crystal	space group	system	theory	remark	strain perpendicular to the (112̄0) plane [%]
AlGaO3	R3c	-2% biaxial strain in the (11-20) plane	PBEsol	-	1.389
wurtzite indium phosphide	P6₃mc	(112̄0)-plane biaxial strain: -1%	PBEsol	-	0.800
C40 tantalum disilicide	P6₄22	(112̄0)-plane biaxial strain: -0.75%	PBEsol	-	0.345
ScCdInO₄	R3m	(112̄0)-plane biaxial strain: -2%	PBEsol	-	2.635
ZrNb₂MoN₄	P3̄m1	(112̄0)-plane biaxial strain: +1%	PBEsol	-	-0.742
WCr3N4	P-6m2	-1.6% biaxial strain in the (11-20) plane	PBE	doubtful	1.019
HgSiN₂	P3m1	(112̄0)-plane biaxial strain: -1.2%	PBE	-	1.181
Ta3SnS6	P63/mcm	-1% biaxial strain in the (11-20) plane	PBEsol	-	0.414